Calculated properties

formula & space group & system & functional & remark & result \\
\hline
ZnInGaO4 & R3m & W on Zn's site, ordered model, charge +4, no free-carrier scattering, 1e20 defects/cm³, averaged over directions & r2SCAN + T-matrix and Boltzmann transport & this method missed its lab check on dopants that give free carriers; the defect's scattering is probably a little low; the real, disordered material conducts heat much less well; probably a little high, from the phonon mesh & relative reduction in κ$_{ph}$ (300 K) 39 %; increase in thermal resistivity at room temperature 26 m K/kW \\
($\bar{1}$11)-oriented monoclinic HfO$_2$ after surface hydroxylation (2.3 × 10¹⁴ terminal and 2.3 × 10¹⁴ bridging OH groups/cm²) & - & surface Hf atom (bonded to 6 O, and to O of the adsorbate; 1.6 Å below the adsorbate-free surface's top heavy atom) beside intact adsorbed SiMe3(OMe), coverage 0.76 per nm² & r2SCAN+rVV10 & at best metastable, as a reacted form is lower & length of the shortest hafnium–oxygen bond 2.05 angstrom; max. Hf-O bond distance 2.21 angstrom; interatomic distance of the Hf-O bond (substrate to adsorbate) 2.32 angstrom \\
the reaction Mo((CH3)3CN)2Cl2* + Zn(C2H5)* → Mo((CH3)3CN)2Cl* + Zn(C2H5)Cl* on Mo(110) & - & - & RPBE//rev-vdW-DF2 & the barrier may be far too high, as the path may not begin at the reactant's lowest pose; only an estimate, as no saddle converged; a reactant or product has no intact minimum & E$_{act}$ vs. separately adsorbed reactants 1.28 eV \\
atomic H adsorbed on Al-terminated θ-CuAl2(001) precovered with 5.5 Cl per nm² & - & 1.46 nm² cell & rev-vdW-DF2 & - & sum of net atomic Bader charges over the adsorbate -0.83 e; adsorption-induced work function change 0.01 eV; top harmonic vibrational frequency of the adsorbed species 1607 cm-1 \\
amorphous SiO2 with 4.1 OH per nm², carrying the product of O-H* + Ru(EtCp)(dmpd) → O-Ru(EtCp)* + Hdmpd & - & H2 adsorbed, 1.45 nm² cell & transition-state theory on rev-vdW-DF2//r2SCAN+rVV10 & not checked against measurements; one patch of a glass that a learned potential made; the precursor's own reaction is doubtful; the slab has a lower form & Arrhenius activation energy for molecular desorption (250 °C) 0.25 eV; log10 of the rate constant for non-dissociative desorption in s⁻¹ at 150 °C 12.3; log10 of the rate constant for non-dissociative desorption in s⁻¹ at 250 °C 12.9 \\
the gas-phase dissociative electron attachment e⁻ + Pd(allyl)(NH2) → Pd(NH2) + allyl⁻ & - & - & PBE0-D3(BJ)//ωB97X-D3(BJ) & not checked against measurements & thermochemical reaction threshold ΔE(0 K) 2.24 eV \\
the gas-phase reaction Al(CH3CH2CH2CH2)(CH3)2 → AlH(CH3)2 + CH3CH2CHCH2 & - & - & ωB97M-V//PBE0-D3(BJ) & this method missed its lab check & heat of reaction, ΔH, at 298 K 118.3 kJ mol⁻¹ \\
alpha-Al$_2$O$_3$ & R$\bar{3}$c, No. 167 & magnesium interstitial defect, charge +2, no free-carrier scattering, 1e20 defects/cm³, averaged over directions & HSE06 (partly with r2SCAN force constants) + T-matrix and Boltzmann transport & the same calculation in r2SCAN missed its lab check on dopants that give free carriers; the defect's scattering is probably a little low & κ$_L$ (300 K, massless defect, IFC perturbation only) 30.8 W/m-K \\
4-layer stack of BN in Ab Bc Cb Ac stacking & - & sites lettered from the bottom, anions in capitals & LDA & not checked against measurements & average electrostatic potential at the atoms of layer 2 relative to those of layer 1 (layers numbered from the bottom) 161.1 mV; average electrostatic potential at the atoms of layer 3 relative to those of layer 2 (layers numbered from the bottom) 0.0 mV; average electrostatic potential at the atoms of layer 4 relative to those of layer 3 (layers numbered from the bottom) -161.1 mV \\
Ru & P6$_3$/mmc, No. 194 & step along [0001] on the (10-10) surface, unreconstructed, terrace ending in a close pair of planes, one layer high, from the vicinal (2-1-10) surface with terraces 4.0 Å wide, second lowest-energy edge termination in PBEsol, whose least coordinated atom is Ru with 5 neighbours & GGA-PBEsol & the same calculation in r2SCAN+rVV10 missed its lab check & step formation energy E$_{step}$ per unit cell along the step 1281 meV; step energy per unit length 302.4 meV/Å \\
the gas-phase ion-pair formation e⁻ + AlF(OH)2 → Al(OH)2⁺ + F⁻ + e⁻ & - & - & ωB97M-V//ωB97X-D3(BJ) & not checked against measurements; a structure keeps a stray imaginary mode & thermochemical reaction threshold ΔE(0 K) 10.59 eV \\
B-doped SiGe (F-43m, 3.7×10²⁰ cm⁻³, 1.56% of Ge sites substituted) & - & ordered alloy, periodic array of neutral dopants, at the undoped r2SCAN lattice, no spin-orbit coupling & r²SCAN & the same calculation in HSE06 missed its lab check & theoretical shift in band-gap energy when the undoped host is given as many holes, balanced by a uniform negative background charge 0.008 eV; conductivity effective mass of the undoped host with an equal hole concentration in jellium 0.299 m₀; unscreened plasma frequency ħω_p (undoped host, same hole density, compensating jellium) 1.30 eV \\
bixbyite In$_2$O$_3$ & - & vacancy–hydrogen complex (Va$_{\mathrm{O}}$–H$_{\mathrm{i}}$), net spin 1 μB at charge +2 and 0 μB at charge +1, in a metastable form at charge +1 & r²SCAN & one charge is never the lowest (negative U); the pair isn't bound at some charges; the host also self-traps holes; such barriers missed their lab check, and real ones can be far lower & classical hole capture barrier at charge +1 from the configuration coordinate diagram 0.45 eV \\
the gas-phase dissociative ionization e⁻ + MoCl(CO)5 → Mo(CO)5⁺ + Cl + 2 e⁻ & - & - & PBE0-D3(BJ)//ωB97X-D3(BJ) & not checked against measurements & thermochemical reaction threshold ΔE(0 K) 10.87 eV \\
the reaction CHCHO* + O* → CHCO* + OH* on Rh(211) & - & - & rev-vdW-DF2 & this method missed its lab check & E$_{act}$ vs. separately adsorbed reactants 1.46 eV \\
isolated slab with 4 metal-atom layers built from bulk ferroelectric Pca21 ZrO$_2$ in the (111) orientation & - & polar axis c, bare & r2SCAN+rVV10 & not checked against measurements & energy of the uncleaved crystal above the bulk monoclinic phase (space group P21/c) 34.8 meV per cation; ΔE$_{vac}$ (P+ surface minus P− surface) -1.07 eV \\
the gas-phase dissociative ionization e⁻ + AlCl(NiPr2) → Al(NiPr2)⁺ + Cl + 2 e⁻ & - & - & PBE0-D3(BJ)//ωB97X-D3(BJ) & not checked against measurements & thermochemical reaction threshold ΔE(0 K) 10.66 eV \\
unsupported w-GaN(0001) film (P6_3mc, 2 cation layers) & - & bare, faces named by its polarization as cut & r2SCAN+rVV10 & not checked against measurements; the film left that phase as it relaxed, and what it became depends on the search & ⟨d$_M$–N⟩ for μ_3-N at the negative polar surface 1.84 angstrom; average Bader charge of 3-fold cation-coordinated nitrogen at the negatively polarized surface -1.64 e \\
β-Si$_3$N$_4$(0001) (6.0 OH/nm², 6.0 NH/nm²) & - & ordered monolayer of the silanetriol C6H8O3Si (O-H* + R-Si(OH)3 → O-Si(OH)2R* + H2O, R = phenyl), 2 molecules per nm², 1 per cell & optB88-vdW on rev-vdW-DF2 geometries & this kind of calculation missed its lab check; such changes were mostly too negative; the silanes aren't cross-linked & Φ$_{coated}$ − Φ$_{uncoated}$ (step in E$_{vac}$ at zero band bending) -2.02 eV \\
C substituting for Si at the Σ9 (221)[1-10] symmetric tilt grain boundary in fluorite CoSi2 & - & one solute atom per 1.27 nm² & RPBE & not checked against measurements & lowest segregation energy, referenced to a substitutional site in bulk CoSi$_2$ (negative values favour segregation) -1.10 eV \\
wurtzite GaN doped with 16.7% Yb on the cation sites & - & stress-free, one quasi-random Ga40Yb8N48 cell, single domain & r2SCAN+rVV10 & not checked against measurements & e33 piezoelectric coefficient 1.31 C/m²; e31 piezoelectric coefficient -0.54 C/m²; e15 piezoelectric coefficient -0.32 C/m²; e$_{31}$,eff of a substrate-clamped thin film -1.06 C/m² \\
an isolated pair of neutral Be and I atoms & - & lowest electronic state found, head-on collision, by centre-of-mass energy & scalar-relativistic CCSD(T) & not checked against measurements & distance of closest approach r$_0$ at E = 1 eV 1.649 angstrom; distance of closest approach r$_0$ at E = 3 eV 1.561 angstrom; distance of closest approach r$_0$ at E = 10 eV 1.380 angstrom; distance of closest approach r$_0$ at E = 30 eV 1.137 angstrom; distance of closest approach r$_0$ at E = 100 eV 0.831 angstrom; distance of closest approach r$_0$ at E = 300 eV 0.596 angstrom \\
H-covered Si(110) & - & reaction H* + H* → H2(g) (recombinative desorption) at two bonded surface atoms (Si-H and Si-H), 1.25 nm² cell & rev-vdW-DF2//r2SCAN+rVV10 & r2SCAN+rVV10 missed its lab check on barriers & activation energy E$_a$ 2.70 eV; activation energy of the reverse reaction starting from the adsorbed products 0.75 eV \\
H transfer to the surface, SiH$_3$OC(CH$_3$)(CHC(CH$_3$)(O))* → SiH$_2$OC(CH$_3$)(CHC(CH$_3$)(O))* + H*, on Co(0001) & - & - & harmonic transition-state theory on rev-vdW-DF2 & this method missed its lab check on barriers; a lower, chelated state may have been missed; the path may rise further; it probably has a faster way to split; only an estimate, as no saddle converged; further bonds break past the saddle & log10 k$_{fwd}$ (s⁻¹) at 200 °C 9.3; log10 k$_{fwd}$ (s⁻¹) at 300 °C 9.8; log10 k$_{fwd}$ (s⁻¹) at 400 °C 10.1 \\
Ni2 cluster adsorbed on the bare TiN(111) surface with Ti termination & - & lowest flat-lying form & GGA-PBEsol & the program warned about an electronic state; the slab's magnetism may be an artefact & shortest intracluster Ni–Ni distance 2.58 angstrom; min. distance to a surface titanium atom 2.36 angstrom; sum of the Bader charges of the cluster atoms -1.54 e; cluster net spin magnetic moment from Hirshfeld analysis 0.2 μB; cluster–support adhesion energy, E$_{adh}$ (gas-phase cluster fixed in the adsorbed geometry as reference, positive for binding) 8.31 eV \\
gaseous n-Si4H10⁻ & - & doublet, anion of: tetrasilane & ωB97X-D3(BJ) & - & smallest silicon-hydrogen bond distance 1.501 angstrom; longest Si–H bond length 1.514 angstrom; shortest silicon–silicon bond length 2.382 angstrom; maximum Si-Si bond length 2.457 angstrom \\
Ir & Fm$\bar{3}$m, No. 225 & randomly placed interstitial H atoms, 2.9 per 100 lattice sites, atoms at rest, averaged over directions & r2SCAN + Kubo-Greenwood on PBEsol geometries & not checked against measurements; the extrapolation to zero broadening is over 20% unsure; spin-orbit coupling, which is left out, would probably raise it & residual resistivity ρ$_0$ 0.68 micro-ohm cm; concentration-normalised residual resistivity of the defects 0.24 μΩ cm per % of sites \\
single Hf atom on suspended monolayer h-BN with a six-atom nanopore (one ring missing) & - & - & r2SCAN+rVV10 & this method missed its lab check & adsorption energy at the most stable site, relative to the isolated atom (positive = bound) 8.46 eV; energy at the most stable site relative to bulk Hf -1.77 eV; lowest-energy-site energy with respect to an adatom on the pristine monolayer -7.59 eV \\
zinc blende Al0.67Sc0.33N with Mg on 4.17% of the cation sites and O on 4.17% of the anion sites & - & stress-free, one quasi-random Al30Sc16Mg2N46O2 cell & GGA-PBEsol & not checked against measurements & energy relative to the wurtzite phase 108.4 meV per formula unit \\
cyclo[CH$_2$CH$_2$CH$_2$CHCH]* on Ni/Si-terminated NiSi(111) & - & - & rev-vdW-DF2 & this method missed its lab check on binding energies & ΔG$_{ads}$ (harmonic approximation, 200 °C, 10 Pa) -0.32 eV; ΔG$_{ads}$ (harmonic approximation, 300 °C, 10 Pa) -0.04 eV; ΔG$_{ads}$ (harmonic approximation, 400 °C, 10 Pa) 0.24 eV \\
gas-phase ion-pair formation e⁻ + GeCl4(NHMe2) → GeCl3(NHMe2)⁺ + Cl⁻ + e⁻ & - & - & PBE0-D3(BJ)//ωB97X-D3(BJ) & not checked against measurements & thermochemical reaction threshold ΔE(0 K) 5.84 eV \\
β-ZrF$_4$(100) with one extra ZrF$_4$ unit & - & reaction Zr* + 4 F* + 3 HCl(g) → ZrFCl3(g) + 3 HF(g) at the added Zr atom (originally bonded to 6 F), 1.54 nm² cell & HSE06-D3(BJ)//r2SCAN+rVV10 & r2SCAN+rVV10 missed its lab check on which materials etch & overall reaction energy per removed atom 2.06 eV \\